SiO2 on Si0.75Ge0.25(110) pseudomorphic to Si, Si dangling bond (backed by three Si, a centre of the Pb family) with added H near the interface, 0.8 Å into the Si0.75Ge0.25 from interface 2; r2SCAN (remark: one site in one model; a lower structure may be missing; the same calculation in HSE06 missed its lab check); E_pass (vs. H2 molecules, EF at Si0.75Ge0.25 midgap, exothermic if negative) -1.03 eV
Si vacancy with added 2 H near the interface of HfO2/SiO2 on Si0.75Ge0.25(001) strained to Si, 3.1 Å into the Si0.75Ge0.25 from interface 1, the upper (001) face of Si0.75Ge0.25 against SiO2; HSE06 (remark: one site in one model; the defect moves or rebonds away from this site; an unsure charge correction; not checked against measurements); E_pass (vs. H2 molecules, EF at Si0.75Ge0.25 midgap, exothermic if negative) 2.14 eV
Al_In-H complex near the a-HfO2/a-In2O3 interface, 3.0 Å into the amorphous In2O3 from interface 1; HSE06 (remark: one site in one model; not checked against measurements); passivation reaction energy referenced to H2 molecules, with the Fermi level at mid-gap of amorphous In2O3 (negative = exothermic) -2.37 eV
regular Si-Si bond with added 2 H near the interface of SiO2 on Si(001) (model 2), 1.9 Å into the Si from interface 1; HISS (remark: one site in one model; the defect moves or rebonds away from this site; not checked against measurements); reaction energy ΔE for passivation with a reservoir of H2 molecules (Fermi level in the middle of the silicon band gap, negative when exothermic) -0.26 eV
V_O–2H complex near the interface of a-Al2O3 on a-InGaZn4O7, 0.4 Å into the amorphous Al2O3 from interface 2; r2SCAN (remark: one site in one model; a nearby site is lower; a lower state of another sort isn't counted; includes a wider rearrangement of the stack; an unsure charge correction; a lower structure may be missing; the passivant doesn't stay bonded at the defect; not checked against measurements); passivation reaction energy referenced to H2 molecules, with the Fermi level at mid-gap of amorphous InGaZn4O7 (negative = exothermic) -2.07 eV
Si on Ga's site with added H near the interface of amorphous Al2O3 on amorphous InGaZnO4, 2.1 Å into the amorphous InGaZnO4 from interface 1; r2SCAN (remark: one site in one model; not checked against measurements); passivation reaction energy referenced to H2 molecules, with the Fermi level at mid-gap of amorphous InGaZnO4 (negative = exothermic) -2.08 eV
Si on In's site with added H near the interface of amorphous Al2O3 on bixbyite In2O3(001), 3.7 Å into the bixbyite In2O3 from interface 1; HSE06 (remark: one site in one model; not checked against measurements); ΔE_pass (vs. molecular H2, EF at bixbyite In2O3 midgap, negative if exothermic) -1.78 eV
an As dangling bond (backed by one As, one Ga and one In) with added H near the interface of Al2O3 on As-terminated In0.5Ga0.5As(001), 1.3 Å into the In0.5Ga0.5As from interface 2, the lower As-terminated (001) face of In0.5Ga0.5As against Al2O3; HISS (remark: one site in one model; a lower structure may be missing; not checked against measurements); E_pass (vs. H2 molecules, EF at In0.5Ga0.5As midgap, exothermic if negative) -0.32 eV
N DB (two Si backbonds) + H near the Si3N4/Si(001) interface, 0.1 Å into the Si from interface 2; HSE06 (remark: one site in one model; a lower structure may be missing; this method missed its lab check); reaction energy ΔE for passivation with a reservoir of H2 molecules (Fermi level in the middle of the silicon band gap, negative when exothermic) -1.49 eV
defect complex of an oxygen vacancy and an added hydrogen atom near the a-HfO2/a-InGaZnO4 heterointerface, 1.1 Å into the amorphous HfO2 from interface 1; HISS (remark: one site in one model; a nearby site is lower; a lower state of another sort isn't counted; a lower structure may be missing; the passivant doesn't stay bonded at the defect; includes a wider rearrangement of the stack; not checked against measurements); passivation reaction energy referenced to H2 molecules, with the Fermi level at mid-gap of amorphous InGaZnO4 (negative = exothermic) -4.75 eV
Mg_In-H complex near the a-HfO2/a-In3GaZn2O8 interface, 3.2 Å into the amorphous In3GaZn2O8 from interface 1; HSE06 (remark: one site in one model; not checked against measurements); passivation reaction energy referenced to H2 molecules, with the Fermi level at mid-gap of amorphous In3GaZn2O8 (negative = exothermic) -1.88 eV
V_O–2H complex near the interface of a-SiO2 on a-InGaZnO4, 1.3 Å into the amorphous InGaZnO4 from interface 1; HSE06 (remark: one site in one model; a lower structure may be missing; the passivant doesn't stay bonded at the defect; includes a wider rearrangement of the stack; an unsure charge correction; not checked against measurements); passivation reaction energy referenced to H2 molecules, with the Fermi level at mid-gap of amorphous InGaZnO4 (negative = exothermic) -3.51 eV
Hf_In-H complex near the a-Al2O3/a-In3GaZn2O8 interface, 2.4 Å into the amorphous In3GaZn2O8 from interface 1; HISS (remark: one site in one model; not checked against measurements); passivation reaction energy referenced to H2 molecules, with the Fermi level at mid-gap of amorphous In3GaZn2O8 (negative = exothermic) -1.95 eV
O dangling bond (backed by three Hf) with added H near the interface of amorphous HfO2 on monolayer MoS2, 2.0 Å into the amorphous HfO2 from interface 1; HSE06+D3(BJ) (remark: one site in one model; a lower structure may be missing; not checked against measurements); passivation reaction energy (negative if exothermic) exchanging atoms with H2 molecules (Fermi level at mid-gap of monolayer MoS2) -1.73 eV
Si vacancy with added 3 H near the interface of SiO2 on the polar faces of 4H-SiC, 3.2 Å into the 4H-SiC from interface 1, the Si face, (0001), of 4H-SiC against SiO2; HSE06 (remark: one site in one model; the defect moves or rebonds away from this site; not checked against measurements); ΔE_rxn of passivation by atom exchange with molecular H2 (< 0 if exothermic, mid-gap Fermi level in 4H-SiC) -5.03 eV
a Si dangling bond (backed by two O and one Ge) with added H near the interface of SiO2 on Ge(001), 1.1 Å into the amorphous SiO2 from interface 2; r2SCAN (remark: one site in one model; a lower structure may be missing; the same calculation in HSE06 missed its lab check); reaction energy ΔE for passivation with a reservoir of H2 molecules (Fermi level in the middle of the germanium band gap, negative when exothermic) -0.57 eV